DFT results

compound	system	functional	remark	result
adsorbate-free Mo (110) facet	surface Mo atom (bonded to 10 Mo, and to 2 O and C of the adsorbate; 0.2 Å above the adsorbate-free surface's top heavy atom) beside the adsorbed product of the step CCTBA → CO* + C11H10Co2O5* (CCTBA dissociates at its Co-C bond), coverage = 0.89/nm2	r2SCAN ΔSCF on r2SCAN+rVV10 geometries	its lab check passed, but had no case like this; the product may have lower forms	Mo 3d5/2 binding energy (referenced to the Fermi level, calibrated to one measured line) 228.05 eV; ΔBE(Mo 3d5/2) vs. the substrate peak 0.16 eV; initial-state part of BE(Mo 3d5/2) − BE(substrate Mo 3d5/2) 0.30 eV; final-state relaxation term in BE(Mo 3d5/2) − BE(substrate Mo 3d5/2) -0.14 eV
adsorbate-free Co (0001) facet	Mo atom (bonded to O and 4 Cl, and to 2 Co of the surface) of intact adsorbed MoOCl4, coverage = 1.19/nm2	r2SCAN ΔSCF on r2SCAN+rVV10 geometries	its lab check passed, but had no case like this; its calibration, in a metal, may not carry over; at best metastable, as a reacted form is lower; about the mean of a spin-split line; may include a change of magnetic state; less sure for a transition metal in a compound	Mo 3d5/2 binding energy (referenced to the Fermi level, calibrated to one measured line) 228.51 eV
clean (001) face of HfO2 in the monoclinic phase	Mo atom (bonded to 6 F, and to O of the surface) of intact adsorbed MoF6, coverage = 0.95/nm2	r2SCAN ΔSCF on r2SCAN+rVV10 geometries	its lab check passed, but had no case like this; the surface is metastable, as it has a lower form; partly dissociated, with a bond stretched by over 18%; its calibration, in a metal, may not carry over; at best metastable, as a reacted form is lower; a bond of the surface opens; less sure, as electrons probably drifted into a level that the hole pulls down; functionals disagree widely; less sure for a transition metal in a compound	BE(Mo 3d5/2) relative to E_vac of the surface prior to adsorption (single-line experimental calibration) 240.24 eV
monoclinic HfO2(010) sandwiched between Mo(110) electrodes with 5.6 additional O atoms/nm²	Mo atom (bonded to 1 H at 1.81 Å and 10 Mo at 2.61 to 3.28 Å; bonded to the added H; in the electrode's outer plane) at interstitial H (1.6 Å into the monoclinic HfO2(010) from the electrode's outer plane) in a stack	PBEsol ΔSCF on r2SCAN geometries	atoms' shifts narrowly missed their lab check; one small model of the interface	Mo 3d5/2 BE (vs. EF, calibrated to one measured line) 227.89 eV; EB(Mo 3d) − mean EB(Mo 3d, defect-free electrode interior) -0.29 eV; ΔE_init(Mo 3d) relative to the mean binding energy inside the electrode of the defect-free cell -0.23 eV; final-state contribution to the Mo 3d core-level shift relative to the mean line inside the electrode without the defect -0.06 eV